Q: What does r²SCAN+U give for Na3NiPd3O8 in C2/m?
A: The heat of formation is -1.10 eV per atom.

Task: estimate the r²SCAN result for Y$_5$Ir$_4$Au in P4/mmm.
Answer: imaginary part of the interband dielectric function at 0.5 eV 96, imaginary part of the interband dielectric function at 0.75 eV 67, imaginary part of the interband dielectric function at 1 eV 49, imaginary part of the interband dielectric function at 1.25 eV 29, imaginary part of the interband dielectric function at 1.5 eV 19 and imaginary part of the interband dielectric function at 2 eV 7.9

Q: What does r²SCAN+U give for CrAmO$_4$ in I4$_1$/amd?
A: The volume per atom is 14.0 Å³ per atom.

Q: What does r²SCAN give for SrRuF6 in C2?
A: The average Bader charge of Sr is 1.77 e, the average Bader charge of Ru is 2.22 e and the average Bader charge of F is -0.67 e.

Task: estimate the r²SCAN+rVV10 result for C$_8$H$_{18}$Cu$_2$I$_2$N$_2$ in P2$_1$/c.
Answer: C44 3.3 GPa, C55 3.8 GPa, C66 3.1 GPa, C15 0.9 GPa, C25 -0.5 GPa and C35 0.4 GPa

Q: What does r²SCAN give for Hf3V4P4 in Immm?
A: The imaginary part of the interband dielectric function at 0.5 eV is 62, the imaginary part of the interband dielectric function at 0.75 eV is 51, the imaginary part of the interband dielectric function at 1 eV is 40, the imaginary part of the interband dielectric function at 1.25 eV is 37, the imaginary part of the interband dielectric function at 1.5 eV is 30 and the imaginary part of the interband dielectric function at 2 eV is 22.

Q: What does r²SCAN give for K$_3$Cd$_2$PtO$_6$ in C2/m?
A: The heat of formation is -1.25 eV per atom.

Q: What does r²SCAN+rVV10 give for C$_2$H$_{14}$Cl$_2$CuN$_{10}$O$_{14}$ in P-1?
A: The splitting between the top valence band and the next same-spin band is 0.56 eV and the energy separation between the spin-up and spin-down valence-band maxima is 0.10 eV.

Task: estimate the r²SCAN+rVV10 result for CsRbPdCl$_4$ in Pmmm.
Answer: electron effective mass m$_e$* along the b direction 0.84 m_e, electron m* (∥ c) 1.2 m_e and effective mass of electrons along the crystallographic a axis 25 m_e

Q: What does r²SCAN give for LaRh$_2$SbAs in P4/nmm?
A: The modulus of rigidity (G) is 47.8 GPa, the Young's modulus of elasticity is 128 GPa, the Poisson coefficient is 0.34, the calculated density is 8.87 g/cm^3, the incompressibility K is 129 GPa and the A$_U$ is 0.21.

Task: estimate the HSE result for Zn(HSO4)2 in P21/c.
Answer: calculated lowest direct bandgap 7.12 eV and calculated E$_g$ (with SOC) 7.12 eV

Task: estimate the r²SCAN result for Zr$_3$Te in P2$_1$/m.
Answer: resistivity–mean free path product along the worst axis 44.0 ×10⁻¹⁶ Ω m²

Q: What does r²SCAN give for Ba$_2$Sr$_2$Au in P4/mmm?
A: The imaginary part of the interband dielectric function at 3 eV is 4.2 and the imaginary part of the interband dielectric function at 5 eV is 2.5.

Task: estimate the r²SCAN+U shifted to the HSE06 gap result for SrFeF$_4$ in C2/c.
Answer: photon energy at which the direct absorption coefficient reaches 1 μm⁻¹ 4.60 eV, calculated absorption onset relative to the band gap 0.76 eV, photon energy at which the direct absorption coefficient reaches 10 μm⁻¹ 7.89 eV, direct optical absorption coefficient α at λ = 589 nm 0.00 per μm and ideal solar cell efficiency for a 0.5 μm thick absorber with direct absorption only 0.0 %

Q: What does r²SCAN give for ScMo$_2$Fe$_9$ in R-3m?
A: The resistivity–mean free path product along the worst axis is 17.9 ×10⁻¹⁶ Ω m² and the spin polarisation of the current is 25 %.

Task: estimate the r²SCAN result for Cs$_4$Ca$_3$F$_{10}$ in I4/mmm.
Answer: energy separation ΔE to the next valence band 0.00 eV

Task: estimate the r²SCAN result for Y$_3$Au$_2$Zn$_2$Si$_4$ in Immm.
Answer: Si 3p orbital occupancy per atom 3.4 and centroid of the occupied Si 3p PDOS (E$_F$ = 0) -3.61 eV

Q: What does r²SCAN+rVV10 give for GdHICl in P6$_3$mc?
A: The net spin moment is 0.00 μB per atom.

Task: estimate the r²SCAN result for MgPd$_6$Ga$_5$ in Cmmm.
Answer: electric field gradient V$_{zz}$ at Mg 0.12 ×10²¹ V/m², (V$_{xx}$ − V$_{yy}$)/V$_{zz}$ at the Mg site 0.34, magnitude of the Mg quadrupole coupling constant 0.564 MHz and position of the highest-frequency peak in the magnesium NQR spectrum 0.166 MHz

Task: estimate the r²SCAN result for Y$_5$FeAg$_2$ in Pbam.
Answer: density of states at the Fermi level 0.83 per eV per atom

Q: What does r²SCAN give for Ba$_3$Au in Pnma?
A: The minimum Ba–Au interatomic distance is 3.32 Å.

Q: What does r²SCAN give for Ni$_2$SnBi in Pmmn?
A: The d$_{NN}$(Ni–Ni) is 2.50 Å, the minimum Ni–Sn interatomic distance is 2.59 Å and the minimum Ni–Bi interatomic distance is 2.68 Å.

Task: estimate the r²SCAN result for La$_2$Pd$_4$AgGe$_3$ in P-4m2.
Answer: unscreened plasma energy of the conduction electrons 4.26 eV, smallest eigenvalue of the unscreened plasma frequency tensor 3.51 eV, lowest-energy plasmon 12.62 eV, negative of the ratio of the real to the imaginary part of the permittivity at 633 nm 0.12, solar absorptance of an opaque sample 42 % and visible light transmittance of a 10 nm film 36 %

Task: estimate the r²SCAN result for Sr$_2$AgZn$_3$ in Cm.
Answer: real relative permittivity (n² − k²) at 633 nm -8.4 and imaginary part of the dielectric constant at a wavelength of 633 nm 17